Computed values

HSE06 (relaxed in HSE06) + transition-state theory with r2SCAN prefactors run on oxygen vacancy in amorphous Ga2O3, model 2 (180 atoms/cell) (remark: a learned potential made the glass; not checked against measurements) finished: log₁₀(D / cm² s⁻¹) at 100 °C for EF = E_CBM, including trapping at q = 0 = -34.3, log₁₀(D / cm² s⁻¹) at 200 °C for EF = E_CBM, including trapping at q = 0 = -27.2, log₁₀(D / cm² s⁻¹) at 300 °C for EF = E_CBM, including trapping at q = 0 = -22.6, log₁₀(D / cm² s⁻¹) at 400 °C for EF = E_CBM, including trapping at q = 0 = -19.3
ωB97M-V//ωB97X-D3(BJ) run on the gas-phase dissociation HfClBr3 → HfClBr2 + Br (remark: not checked against measurements) finished: bond strength (BDE, 0 K) = 4.44 eV
scalar-relativistic Hartree-Fock run on an isolated pair of neutral Cu and Bi atoms, lowest electronic state found, relative to the separate atoms (remark: not checked against measurements) finished: interatomic potential energy U(r) at r = 0.35 Å = 8428.9 eV, interatomic potential energy U(r) at r = 0.4 Å = 5798.2 eV, interatomic potential energy U(r) at r = 0.45 Å = 4109.9 eV, interatomic potential energy U(r) at r = 0.5 Å = 2951.6 eV, interatomic potential energy U(r) at r = 0.6 Å = 1557.6 eV, interatomic potential energy U(r) at r = 0.7 Å = 875.1 eV
r2SCAN+rVV10//rev-vdW-DF2 run on elementary step WF* + H* → W* + HF* on tetragonal WSi2(112) with Si termination (remark: the same calculation in rev-vdW-DF2 missed its lab check; a much lower path may exist) finished: Ea relative to separately adsorbed reactants = 3.41 eV
PBEsol + Landauer transport run on O impurity at the fcc Cu Σ9 (221)[1-10] symmetric tilt GB, interstitially segregated, 1.3 solute atoms per square nanometre (remark: the same calculation in r2SCAN missed its lab check on pure metals' clean boundaries) finished: ΔRA relative to the clean boundary = 0.12 fΩ m², resistance-area product = 0.366 fΩ m², average electron reflection coefficient = 29.4 %, Landauer conductance per unit area = 0.8042 ×10¹⁵ S/m²
transition-state theory on HSE06//r2SCAN+rVV10 with r2SCAN+rVV10's prefactor run on single Co atom adsorbed on clean AlN(10-10) (remark: the same calculation in r2SCAN+rVV10 missed its lab check on barriers; functionals disagree on its spin) finished: k_hop per path along the easiest direction (T = 25 °C) = 17000 s⁻¹, k_hop per path along the easiest direction (T = 100 °C) = 740000 s⁻¹, k_hop per path along the easiest direction (T = 250 °C) = 5.5e+07 s⁻¹, k_hop per path along the easiest direction (T = 400 °C) = 6.1e+08 s⁻¹
B3LYP-D4/C-PCM run on the first transition state in the aqueous oxidation of the Ga-P bond of GaCl2(H2O)-PH2 (a cluster model of GaP) by Br2, 3 further explicit waters, etchant at 1 mol/L, multistep oxidation; at this point: P-Br forms and Br-Br breaks finished: interatomic distance r(Ga-P) for the bond to the departing group = 2.366 angstrom, imag. freq. (abs. value) = 68 cm-1
PBEsol run on cubic InP (#216), boron interstitial (B_i), charge state +1 finished: B self-force constant along the softest principal axis = 1.9 eV/Å², on-site force constant of B along the intermediate principal axis = 1.9 eV/Å², on-site force constant of B along the stiffest direction = 34.5 eV/Å²
ωB97M-V/SMD//B3LYP-D4 run on GeH2(SiH3)-SiH3 + OH⁻ + N(CH3)4⁺ reaction (aqueous, Ge-Si cleavage, SiGe cluster model), 3 additional explicit water molecules, 1 M preassociated etchant, direct pathway without adduct formation (remark: this method missed its lab check; ωB97M-V's barriers for Ge and SiGe are far above those from measured etch rates) finished: largest free energy barrier at 25 °C measured from the reactants or any preceding minimum = 115.1 kJ/mol, log10 of the pseudo-first-order Eyring rate constant per bond in s⁻¹ at 25 °C and 1 mol/L preassociated etchant = -7.4
r2SCAN with semicore states run on glassy InGaZnO4, In atom (bonded to 6 O at 2.04 to 2.61 Å), pristine structure from quench run 5 (remark: such values missed their lab check, which had only other elements; a learned potential made the glass; the sign means little, as η is near 1) finished: ¹¹⁵In quadrupole coupling C_Q (eQV_zz/h) = -281 MHz
HSE06 on r2SCAN geometries run on amorphous In-Ga-Zn oxide (In:Ga:Zn = 5:1:6), O atom (bonded to 1 Ga and 3 Zn; 3.06 Å from the defect) at interstitial H (charge -1; as H on metal; nearest metals Ga at 1.6 Å, Ga at 2.4 Å, Zn at 2.4 Å, Zn at 2.9 Å and In at 3.2 Å) (remark: such values missed their lab check; a learned potential made the glass; usually not the lowest form at this charge) finished: ¹⁷O quadrupolar coupling constant C_Q = -2.42 MHz
r²SCAN run on amorphous In-Ga-Zn oxide (In:Ga:Zn = 3:2:1), H atom (of a hydroxyl; nearest O at 0.967 and 2.72 Å; its O has Ga at 1.91 Å (which has 5 O), In at 2.24 Å (6 O)) at an O vacancy holding two H (charge +2; as one H on metal and a hydroxyl; the missing O was bonded to 2 In and 1 Zn; nearest metals In at 1.9 Å, Zn at 2.3 Å, In at 2.6 Å, Ga at 2.9 Å and Ga at 3.3 Å) (remark: such values missed their lab check, which had only other elements; a learned potential made the glass) finished: ²H quadrupolar coupling constant (C_Q) = 0.300 MHz, η (EFG) = 0.06
r2SCAN+rVV10//rev-vdW-DF2 run on CH3CHO* → CH2CHO* + H* on Mo(110) (remark: not checked against measurements) finished: surface reaction energy ΔE, each adsorbate in its own cell = -0.55 eV
CCSD(T)//ωB97X-D3(BJ) run on the gas-phase dissociative ionization e⁻ + CFClI → CClI⁺ + F + 2 e⁻ (remark: not checked against measurements) finished: Eth (thermochemical, 0 K) = 12.76 eV
DD-r2SCAN run on hexagonal La2O3, nickel-on-lanthanum substitution (NiLa), ground-state configuration in each charge state (remark: the supercell may bias an open shell's anisotropy; not checked against measurements) finished: lowest eigenvalue of the elastic dipole tensor in charge state -2, with the Fermi level at the VBM (positive for lattice expansion) = -0.9 eV, intermediate principal component of the defect elastic dipole in charge state -2, Fermi energy at the valence-band maximum, positive for a defect that expands the host = 6.1 eV, maximum principal elastic dipole, charge -2, EF − E_VBM = 0 (positive for expansion) = 7.1 eV
HSE06//r2SCAN+rVV10 run on clean p(2×2)-reconstructed Ge(100) surface with asymmetric (buckled) dimers after uptake of 6.3 Br atoms/nm², reaction Br(g) → Br(surface), surface area of 1.28 nm² per cell (remark: r2SCAN+rVV10 missed its lab check on metals) finished: ΔEr averaged over coverage from 0 to this value = -2.91 eV